r2SCAN+rVV10 gives iron cluster (n = 6) on a monolayer MoS2 support (lowest in energy among the heaped or upright isomers) a d_min(Fe-Fe) in the cluster of 2.28 Å, a d_min to surface S of 2.16 Å, a net Bader charge of the cluster of 1.49 e, a net Hirshfeld spin moment of the cluster of 16.3 μ_B and an adhesion energy of the cluster to the support, without cluster relaxation energy (positive = attractive) of 3.54 eV.
r2SCAN+rVV10 gives a 4-atom Fe cluster on W(110) (lowest flat-lying form) a d_min(Fe-Fe) in the cluster of 2.51 Å, a d_min to surface W of 2.43 Å, a net Bader charge of the cluster of -0.07 e, a net Hirshfeld spin moment of the cluster of 12.0 μ_B and an adhesion energy of the cluster to the support, without cluster relaxation energy (positive = attractive) of 12.70 eV.
r2SCAN+rVV10 gives iron cluster (n = 3) on a monolayer WSe2 support (lowest in energy among the heaped or upright isomers) a d_min(Fe-Fe) in the cluster of 2.25 Å, a d_min to surface Se of 2.28 Å, a net Bader charge of the cluster of 0.68 e, a net Hirshfeld spin moment of the cluster of 8.4 μ_B and an adhesion energy of the cluster to the support, without cluster relaxation energy (positive = attractive) of 1.86 eV.
r2SCAN+rVV10 gives Fe6 cluster adsorbed on the clean (-111) surface of monoclinic HfO2 (most stable of the structures adsorbed flat) (remark: the flat form isn't level) a d_min(Fe-Fe) in the cluster of 2.30 Å, a d_min to surface O of 1.89 Å, a net Bader charge of the cluster of 0.81 e, a net Hirshfeld spin moment of the cluster of 18.6 μ_B and an adhesion energy of the cluster to the support, without cluster relaxation energy (positive = attractive) of 8.09 eV.